DFT (r2SCAN) gives the point defect Hᵢ in LaRh₆GeAs₃ (P6̄m2, hexagonal) a binding energy E_b of one inserted H atom of -0.67 eV, a relaxation volume of one H interstitial of 3.2 Å³ and a net cell magnetic moment change ΔM for one added H atom of 0.00 Bohr magnetons. DFT (r2SCAN) gives interstitial H in TiWC2 (P63/mmc) a binding energy E_b of one inserted H atom of -1.39 eV, a relaxation volume of one H interstitial of 2.4 Å³ and a net cell magnetic moment change ΔM for one added H atom of 0.00 Bohr magnetons. DFT (r2SCAN) predicts that the point defect Hᵢ in Pr₂Y₃Pt₂Bi (I4̄2m, tetragonal) (remark: 4f moments left out) has a binding energy E_b of one inserted H atom of 1.12 eV, a relaxation volume of one H interstitial of 0.1 Å³ and a net cell magnetic moment change ΔM for one added H atom of 0.00 Bohr magnetons. DFT (r2SCAN) gives the point defect Hᵢ in Fe₃Ni₅Al (Cmmm, orthorhombic) a binding energy E_b of one inserted H atom of -0.11 eV, a relaxation volume of one H interstitial of 2.1 Å³, a net cell magnetic moment change ΔM for one added H atom of -0.50 Bohr magnetons and a decrease in total magnetic moment on adding one H atom of 0.50 Bohr magnetons.